DFT results

formula & space group & case & functional & remark & result \\
\hline
coherently strained Al0.25Ga0.75N on GaN(0001) & - & mean line of the regular N atoms inside the Al0.25Ga0.75N in a stack & HSE06 ΔSCF & one small model of the interface; the alloy is an ordered stand-in; includes this model's interface dipole & N 1s XPS binding energy from the valence-band edge of GaN, calibrated with one measured peak 395.19 eV \\
Langmuir–Hinshelwood step H2O* + I* → HI* + OH* on the Si-terminated (10-11) plane of hexagonal-phase MoSi2 & - & - & harmonic transition-state theory on optB88-vdW//rev-vdW-DF2 & the same calculation in rev-vdW-DF2 missed its lab check on barriers; the surface itself rearranges & log10 of the site-normalized forward rate constant in s⁻¹ at unit coverages, 200 °C 6.7; log10 of the site-normalized forward rate constant in s⁻¹ at unit coverages, 300 °C 7.7; log10 of the site-normalized forward rate constant in s⁻¹ at unit coverages, 400 °C 8.4 \\
ferroelectric t-BaTiO3(001) (P4mm) between (001)-oriented platinum plates with no voltage across them & - & 17 cation planes thick, ending in TiO2, at -3% biaxial strain, fcc Pt strained to fit the film, abrupt single-domain model, at the interface that the polarization points away from & r2SCAN+rVV10 & not checked against measurements & d_int (last cation plane of the film to first plane of the electrode) 2.25 Å; buckling of the first electrode layer 0.00 Å; QTAIM charge per unit area on the closer half of the electrode 0.81 e/nm²; average Bader charge of the film's outermost O atoms -1.14 e; height of the film's outermost O atom relative to its last cation plane 0.12 Å \\
clean (111) surface of Al & - & reaction MoCl5 → MoCl4* + Cl* (dissociative adsorption), 1.10 nm² cell & rev-vdW-DF2//r2SCAN+rVV10 & not checked against measurements & ΔE_ads before reaction (negative if bound) -3.45 eV; reaction energy ΔE, separated reactants → product -3.99 eV; reaction energy at the most stable site found, from separated reactants to product -4.17 eV \\
TaCp(NH)(CO)2 adsorbed on N-terminated ε-TaN(10-11) & - & - & r2SCAN+rVV10//rev-vdW-DF2 & the same calculation in rev-vdW-DF2 missed its lab check; some starts fell apart, so it may be short-lived & E_form (ref. Ta(s), CH4(g), H2O(g), NH3(g), H2(g)) 4.17 eV \\
clean RuAl(110) & - & N atom (bonded to 2 C and Al, and to Ru of the surface; one of 2 alike) of intact adsorbed Al(NMe2)3, coverage 1.00 per nm² & r2SCAN ΔSCF on r2SCAN+rVV10 geometries & its lab check passed, but had no case like this & binding energy of the N 1s photoemission line (zero at the Fermi level, calibrated using one measured line) 398.56 eV \\
4H-CSi & - & carbon-hydrogen pair (C_{Si}–H_{i}), on the hexagonal site of Si, net spin 0 μB at charge +1 and 1 μB at charge 0, in a metastable form at charge +1 & DD-r2SCAN & such barriers missed their lab check, and real ones can be far lower & non-radiative electron-capture barrier by Marcus theory, starting from charge state +1 1.97 eV; classical hole trapping barrier from configuration-coordinate potential energy curves, defect charge 0 before capture 0.94 eV; hole capture barrier from Marcus theory (initial charge state 0) 0.95 eV \\
Ta & Im-3m & interstitial oxygen (O_{i}), most stable site, O next to 6 Ta, O taken from H2O with release of H2 & r²SCAN & this method missed its lab check on heats of solution & dissolution energy neglecting zero-point vibrations -1.67 eV; E_sol (with ZPE) -1.89 eV \\
bare Rh(111) slab & - & Cl atom (bonded to 3 Rh of the surface) of reacted SiMe2Cl2 (split into C2H6ClSi (on Rh) and Cl (on Rh)), coverage 1.01 per nm² & r2SCAN ΔSCF on r2SCAN+rVV10 geometries & its lab check passed, but had no case like this; other products may be lower & binding energy of the Cl 2p3/2 photoemission line (zero at the Fermi level, calibrated using one measured line) 198.65 eV \\
wurtzite GaN with Sc on 41.7% of the cation sites, with the dopants filling whole columns along c & - & stress-free, Ga28Sc20N48 cell & r2SCAN+rVV10 & not checked against measurements & clamped static relative permittivity perpendicular to the c axis 10.90; static dielectric tensor component ε_33 at fixed strain 13.49 \\
gaseous bis(cyclopentadienyl)dimethyltitanium (TiCp2Me2) & - & C atom (bonded to H, 2 C and Ti; one of 10 alike), isolated molecule & r2SCAN ΔSCF on r2SCAN+rVV10 geometries & - & C 1s photoelectron peak position on a vacuum-referenced binding-energy scale calibrated with one experimental line 290.05 eV; C 1s CLS relative to C coordinated to 4 H in an isolated CH4 molecule -0.79 eV; C 1s XPS shift due to initial-state effects, relative to C with 4 bonded H neighbors in CH4 vapor 0.89 eV; final-state contribution to the C 1s core-level shift relative to C bonded to 4 H in gas-phase CH4 -1.68 eV \\
a-InZnO (In:Zn = 2:1) & - & O atom (bonded to 2 In and 2 Zn at 1.97 to 2.30 Å), defect-free, quenched sample 1 & r2SCAN with semicore states & such values missed their lab check; a learned potential made the glass & nuclear quadrupole coupling constant C_Q of ¹⁷O 3.41 MHz \\
low-density amorphous InGaZnO4 (5.53 g/cm³) & - & O atom (bonded to 1 In, 1 Ga and 1 Zn at 1.79 to 2.10 Å), defect-free, quenched sample 8 & r²SCAN & such values missed their lab check; a learned potential made the glass & nuclear quadrupole coupling constant C_Q of ¹⁷O 4.12 MHz; η_Q 0.66 \\
otherwise H-passivated Si(001)-2×1 surface & - & reaction Si2H6(g) → Si2H5* + H* (dissociative adsorption) at the two atoms of one dimer (bare Si and bare Si), 2.36 nm² cell & HSE06-D3(BJ)//r2SCAN+rVV10 & r2SCAN+rVV10 missed its lab check on barriers & E_a (relative to the adsorbed state) 0.16 eV; apparent activation energy (TS relative to the separated reactants) -0.49 eV; activation energy for the back reaction 2.21 eV; overall kinetic barrier (largest cumulative energy climb between any state and a later one) 0.16 eV \\
the aqueous cleavage of the Si-O bond of SiF3-OSi(OSiH3)3 (a cluster model of SiO2) by HF2⁻ & - & 3 further explicit waters, etchant at 1 mol/L, associative path & ωB97M-V/SMD//B3LYP-D4 & this method missed its lab check & ΔE_el(separated reactants → reactant complex) -36.5 kJ mol⁻¹; electronic energy of formation of the first intermediate (adduct) from the isolated reactants -111.8 kJ mol⁻¹; electronic energy of the second transition state relative to the separated reactants (Si-F forms and H transfer) -93.7 kJ/mol; electronic energy of the second intermediate (adduct) relative to the isolated reactants -128.4 kJ mol⁻¹; relative electronic energy of TS3 (H transfer, separated reactants set to zero) -129.1 kJ mol⁻¹; ΔE(IM3, adduct) relative to separated reactants -134.2 kJ mol⁻¹ \\
clean TiN(100) & - & reaction [C2H6N]* + Mo(PhEt)2 → [C2H6N]Mo(PhEt)* + PhEt (Mo(PhEt)2 = bis(ethylbenzene)molybdenum) at a full inhibitor layer of bis(dimethylamino)dimethylsilane (bound by SiMe2(NMe2)2 → SiC4H12N* + C2H6N*; 1.1 per nm²), less one molecule per cell,, 1.78 nm² cell & rev-vdW-DF2//r2SCAN+rVV10 & not checked against measurements; from a constrained structure, not a true saddle; its electronic state is in doubt; the true top may be higher & activation energy E_a referenced to the adsorbed state 2.12 eV \\